Calculated properties

Task: estimate the r²SCAN result for the 155Gd Mössbauer resonance in GdSn₂ (#63).
Answer: Gd IS (vs. SmPd₃ source) 0.58 mm/s, Gd quadrupole coupling constant -0.79 mm/s, principal EFG component Vzz at the Gd site -1.80 ×10²¹ V/m² and asymmetry parameter η of the Gd EFG tensor 0.21

Task: estimate the r²SCAN result for ScNbGe (#139).
Answer: modulus of the niobium nuclear quadrupole coupling e²Qq/h 8.90 MHz, highest ν_NQR(Nb) 1.48 MHz, principal EFG component Vzz at the Ge site -2.19 ×10²¹ V/m², asymmetry parameter η of the Ge EFG tensor 0.00, modulus of the germanium nuclear quadrupole coupling e²Qq/h 10.4 MHz and highest ν_NQR(Ge) 1.73 MHz

Q: What does r2SCAN+rVV10 give for Ba₅As₂O₂ (#46)?
A: The principal EFG component Vzz at the As site is -2.89 ×10²¹ V/m², the asymmetry parameter η of the As EFG tensor is 0.62, the modulus of the arsenic nuclear quadrupole coupling e²Qq/h is 21.7 MHz and the highest ν_NQR(As) is 11.5 MHz.

Q: What does r²SCAN give for Fe₂IrPd₂Pt₂ (#12)?
A: The DOS(EF) is 0.65 per eV per atom.

Task: estimate the r²SCAN result for NiPt₂Ge₄ (#166).
Answer: compression modulus 141 GPa

Q: What does r²SCAN give for La₁₀In₃Sb₃ (#189)?
A: The modulus of the antimony nuclear quadrupole coupling e²Qq/h is 84.3 MHz and the highest ν_NQR(Sb) is 22.8 MHz.

Q: What does r²SCAN give for SrSc₄Mg₅ (#123)?
A: The formation enthalpy is -0.02 eV atom⁻¹.

Q: What does r2SCAN+rVV10 give for KNaCa₂Cl₆ (#146)?
A: The energy above the hull (EAH) is 31 meV per atom, the cohesive energy is 4.00 eV atom⁻¹ and the theoretical density is 2.14 g/cc.

Task: estimate the r²SCAN result for ThGeN (#11).
Answer: real part of the dielectric function at 633 nm 12 and dielectric loss factor ε″ at 633 nm wavelength 4.1

Q: What does r²SCAN give for La2CP (P1)?
A: The ρλ product along the least favorable axis is 145 ×10⁻¹⁶ Ω m².

Q: What does r²SCAN give for LaGa(PO₄)₂ (#147)?
A: The Bader partial charge averaged over La sites is 2.30 e, the Bader partial charge averaged over Ga sites is 2.14 e, the Bader partial charge averaged over P sites is 3.89 e and the Bader partial charge averaged over O sites is -1.53 e.

Q: What does r²SCAN give for Fe4NiPd2Pt2 (C2/m)?
A: The absolute value of the spin moment μS at the Fe site (SOC included) is 3.22 Bohr magnetons, the absolute value of the spin moment μS at the Ni site (SOC included) is 0.91 Bohr magnetons, the absolute value of the spin moment μS at the Pd site (SOC included) is 0.31 Bohr magnetons, the absolute value of the spin moment μS at the Pt site (SOC included) is 0.41 Bohr magnetons and the total spin moment M_spin with spin–orbit coupling (SOC) is 14.67 μB per formula unit.

Q: What does r²SCAN give for Mo₂RuAl (#71)?
A: The ρλ product along the least favorable axis is 17.1 ×10⁻¹⁶ Ω m².

Q: What does r2SCAN+U give for K₂Cu₂IrO₆ (#166)?
A: The bare conduction-electron plasma energy Ep is 2.07 eV, the minimum unscreened ħω_p over polarizations is 0.37 eV, the lowest-energy plasmon is 3.07 eV, the optical transparency window width ΔE above the plasmon is 0.65 eV, the plasmonic figure of merit −ε′/ε″ at 633 nm is 0.24 and the solar absorptance of an opaque sample is 53 %.

Q: What does r²SCAN give for Sc₃Ru₂Si₄ (#12)?
A: The plasma energy ħω_p is 2.94 eV, the root-mean-square Fermi velocity is 3.37 ×10⁵ m/s, the interconnect figure of merit ρλ is 20.5 ×10⁻¹⁶ Ω m², the minimum plasma energy ħω_p is 2.18 eV, the largest intraband plasma frequency is 3.26 eV and the ρλ along the most favorable axis is 15.9 ×10⁻¹⁶ Ω m².

Q: What does r²SCAN give for ordered Ba₀.₅Ca₀.₅F₂ (#141)?
A: The in-plane (ab) hole effective mass is 2.8 m0.

Q: What does r²SCAN give for MoRh6Pt2 (C2/m)?
A: The orbital-resolved DOS at EF for Mo 4d (eV⁻¹ per Mo atom) is 0.49, the orbital-resolved DOS at EF for Rh 4d (eV⁻¹ per Rh atom) is 1.06 and the orbital-resolved DOS at EF for Pt 5d (eV⁻¹ per Pt atom) is 0.75.

Task: estimate the r²SCAN result for UCoAl₄ (#189).
Answer: volume-specific absorption cross-section σ_abs/V of a small sphere in H₂O (400–700 nm) 12 μm²/μm³ and volume-specific absorption cross-section σ_abs/V of a small sphere in H₂O (700–1350 nm) 3.8 μm²/μm³

Q: What does r²SCAN give for KPu2S6 (Immm)?
A: The Fermi-level DOS including spin-orbit effects is 0.34 per eV per atom.

Task: estimate the r2SCAN+U result for LiV₂O₄ (#166).
Answer: principal EFG component Vzz at the Li site -0.01 ×10²¹ V/m²

Task: estimate the r²SCAN result for SrCu₄Ga₂ (#140).
Answer: modulus of the copper nuclear quadrupole coupling e²Qq/h 13.8 MHz, highest ν_NQR(Cu) 6.96 MHz, principal EFG component Vzz at the Ga site -5.53 ×10²¹ V/m², asymmetry parameter η of the Ga EFG tensor 0.51, modulus of the gallium nuclear quadrupole coupling e²Qq/h 22.9 MHz and highest ν_NQR(Ga) 11.9 MHz

Task: estimate the r2SCAN+rVV10 result for C₂₀H₁₄ClN (#2).
Answer: energy above the hull (EAH) 202 meV per atom, cohesive energy 5.37 eV atom⁻¹ and theoretical density 1.40 g/cc

Task: estimate the r²SCAN result for LaPt₂AuSi (#129).
Answer: CIE L* 68, CIELAB a* 6, color parameter b* -4 and CIE 1976 a,b chroma 7

Task: estimate the r2SCAN+U result for K₃LiCr₂Cl₉ (#164).
Answer: magnetic moment on the chromium atom 3.12 Bohr magnetons

Task: estimate the HSE06 result for La2CuMnO6 (C2/m).
Answer: calculated minimum direct band gap 3.00 eV

Task: estimate the r2SCAN+U result for rutile chromium dioxide.
Answer: ε″ (interband, 3 eV) 1.3 and ε″ (interband, 5 eV) 7.6

Task: estimate the r2SCAN+rVV10 shifted to the HSE06 gap result for EuAg₂Te₂ (#164).
Answer: n∞ 2.85, high-frequency dielectric constant ε∞ 8.14, real refractive index (589 nm) 3.37, birefringence in the long-wavelength limit 0.048, birefringence (λ = 589 nm) 0.307 and lowest photon energy with direct absorption coefficient α_dir ≥ 1 μm⁻¹ 1.41 eV

Q: What does r²SCAN give for PtSnTe (#29)?
A: The Bader partial charge averaged over Pt sites is -0.82 e, the Bader partial charge averaged over Sn sites is 0.86 e and the Bader partial charge averaged over Te sites is -0.04 e.

Q: What does r2SCAN+rVV10 give for KAg₂PuCl₆ (#148)?
A: The absolute value of the spin moment μS at the Pu site (SOC included) is 4.54 Bohr magnetons and the total spin moment M_spin with spin–orbit coupling (SOC) is 4.85 μB per formula unit.

Q: What does r²SCAN give for SNAS (Sr₃Al₃NbSi₂O₁₄)?
A: The Bader partial charge averaged over Sr sites is 1.68 e, the Bader partial charge averaged over Al sites is 2.57 e, the Bader partial charge averaged over Nb sites is 2.93 e, the Bader partial charge averaged over Si sites is 3.31 e and the Bader partial charge averaged over O sites is -1.59 e.

Task: estimate the r²SCAN result for CsIrO₄ (#88).
Answer: formation enthalpy -0.93 eV atom⁻¹

Task: estimate the r²SCAN result for Nb₃Mo (#123).
Answer: bare conduction-electron plasma energy Ep 8.46 eV, minimum unscreened ħω_p over polarizations 8.39 eV, lowest-energy plasmon 10.89 eV, plasmonic figure of merit −ε′/ε″ at 633 nm 0.10, solar absorptance of an opaque sample 31 % and luminous transmittance of a 10 nm thick film 17 %